formula, symmetry, method, result
La3Sb2Se3, "P4/nmm, tetragonal", r²SCAN, V/N 29 Å3/atom
Zr21Sc15B4C36, "P4mm, tetragonal", r²SCAN, decomposition energy (negative if stable) 17 meV/atom; atomisation energy per atom 7.13 eV/atom; DOS(EF) 0.17 per eV per atom